First-principles data

Formula & Space group & Case & Functional & Remark & Result \\
\hline
ordered Mg2.5Zn0.5Ga2 & No. 123 & (110)-oriented surface, 4.7 Å thick layer & DFT-r2SCAN & - & E_surf 0.69 J/m2 \\
BaLaTe2 & No. 166 & (10-10)-oriented surface, 4.0 Å thick layer & DFT-PBEsol & - & computed band gap Eg 0.00 eV \\
SnGeSi4 & No. 156 & Ge-site Ga (Ga_Ge) (next to 1 Ge and 3 Si), substituted fraction x = 1/6 & DFT-r2SCAN & - & electronic DOS in a window of about ±0.4 eV centered on the Fermi energy 0.077 states/eV per atom \\
Sc4Zn3Si & No. 166 & (10-10)-oriented surface, 6.7 Å thick layer & GAM & doubtful: it includes the strain energy of another functional's geometry & E_surf 1.67 J/m2 \\
Ba3Ti4O9 & No. 166 & Ba-site Cs (Cs_Ba) (12-fold site), substituted fraction x = 1/6 & DFT-PBEsol & doubtful & substitutional energy 2.05 eV \\
ordered Ga0.875Al0.125Sb & No. 8 & Ga-site Sn (Sn_Ga) (site 5 of 7), substituted fraction x = 1/21 & MS-PBEl & doubtful: it includes the strain energy of another functional's geometry & substitutional energy 0.72 eV \\
IrSi & No. 14 & (100)-oriented surface, 16.8 Å thick layer & optPBE-vdW & - & E_surf 1.70 J/m2 \\
CdHg2ZnS4 & No. 156 & (11-20)-oriented surface, 8.1 Å thick layer & DFT-PBEsol & - & VBM depth below vacuum 5.86 eV \\
Pd4AuSn & No. 12 & - & optPBE-vdW & doubtful: it includes the strain energy of another functional's geometry & enthalpy of formation -0.30 eV per atom \\
Hf2CoNi6 & - & thin (001)-oriented layer, ~12 Å thick, indexed on the ordered crystal's axes & TM & - & work function 4.98 eV \\
Pb4AsI5 & C2/m & - & BLYP & - & computed lowest direct band-gap energy E_dir 0.925 eV \\
Sc3S4 & No. 65 & - & BEEF-vdW & - & electronic DOS in a window of about ±0.4 eV centered on the Fermi energy 0.311 states/eV per atom; shear modulus (VRH average) 49.43 GPa; VRH Young's modulus 119.5 GPa; Poisson's ratio (Hill) 0.209 \\
α2-Ti3Al & - & Al-site Mg (Mg_Al), substituted fraction x = 1/6 & DFT-PBEsol & - & substitutional energy 1.82 eV \\
Nb2MoSi2 & No. 127 & Mo-site Ta (Ta_Mo), substituted fraction x = 1/6 & DFT-PBEsol & - & substitutional energy -0.41 eV \\
Zr2NbSi2 & P4/mbm & W substituting for Nb, 1 in 6 & DFT-HSE06 & - & electronic DOS in a window of about ±0.4 eV centered on the Fermi energy 0.336 states/eV per atom \\
Ru2Ni2Cu3 & No. 160 & (11-20)-oriented surface, 3.9 Å thick layer & DFT-HSE06 & doubtful & work function 4.14 eV \\
Ca5SbP2 & I4/mcm & - & DFT-r2SCAN & - & electronic DOS in a window of about ±0.4 eV centered on the Fermi energy 0.272 states/eV per atom \\
Ta2Si & No. 62 & Ta-site Ru (Ru_Ta) (10-fold site), substituted fraction x = 1/16 & BLYP & - & electronic DOS in a window of about ±0.4 eV centered on the Fermi energy 0.501 states/eV per atom \\
Bi2Se2Te & - & S substituting for Se (3-fold site) in a sheet, 12.5% S & DFT-HSE06 & - & computed width of the largest electronic gap close to EF 1.413 eV; computed E_LUMO − E_HOMO 1.413 eV \\
half-Heusler TiRhSb & No. 216 & (110)-oriented surface, 4.3 Å thick layer & PET-MAD-S 1.6 (machine-learned potential) & - & E_surf 1.67 J/m2 \\
MoRh2 & No. 62 & (001)-oriented surface, 12.3 Å thick layer & PET-OMat-S (machine-learned potential) & - & E_surf 2.70 J/m2 \\
FrY2F7 & Cmmm & O substituting for F (site 2 of 3), 1 in 21 & r²SCAN+D3(BJ) & - & net spin magnetisation per cell 1 μ_B; maximum spin magnetic moment on a single atom 0.895 μ_B \\
InSn5GaBi & No. 123 & - & GAM & - & optical reflectivity at a wavelength of 589 nm 90.56 %; refractive index at 589 nm 1.276; 589 nm extinction coefficient 6.992; refractive index at 193 nm 0.131; 193 nm extinction coefficient 2.142 \\
CaPtP & No. 26 & (110)-oriented surface, 7.7 Å thick layer & DFT-HSE06 & doubtful: it includes the strain energy of another functional's geometry & E_surf 1.35 J/m2 \\
BaMg5Al2 & No. 71 & - & DFT-HSE06 & - & electronic DOS in a window of about ±0.4 eV centered on the Fermi energy 0.356 states/eV per atom \\
MgY3N & - & (10-10) film, about 8 Å thick ({211} on the underlying cubic axes), with La for the outermost Y & DFT-PBEsol & - & average nearest-neighbour interatomic distance 2.421 Å; vertical distance between the top and bottom atoms 8.095 Å; first-neighbor distance from a substitutional site to the film's host atoms 2.094 Å \\
CsRbS2 & Imm2 & neutral Cs vacancy, 32-atom cell & DFT-PBEsol & doubtful: the moment doesn't fit the electron count, so bands are partly filled on this k-mesh & net spin magnetisation per cell 0.695 μ_B; maximum spin magnetic moment on a single atom 0.054 μ_B \\
RuZn3Cd3 & No. 12 & - & DFT-PBEsol & - & bulk modulus 103 GPa \\
CuAl5 & No. 187 & neutral Cu-on-Al antisite defect (Cu_Al) (site 2 of 3), 24-site supercell, μ_Cu at the Cu-rich limit & DFT-PBEsol & - & ΔEf -0.05 eV \\
Ca5Ge3O11 & No. 2 & - & DFT-HSE06 & - & computed width of the largest electronic gap close to EF 5.192 eV; computed E_LUMO − E_HOMO 5.192 eV \\
ZrTa2AlC2 & No. 194 & neutral Al vacancy (V_Al), 48-site supercell & DFT-r2SCAN & doubtful: the average over energy may be far from the value at the Fermi level itself, and can even change the other way & electronic DOS in a window of about ±0.4 eV centered on the Fermi energy 0.321 states/eV per atom \\
InGaTe3 & No. 14 & (001)-oriented surface, 22.1 Å thick layer & r²SCAN+rVV10 & - & E_surf 0.42 J/m2 \\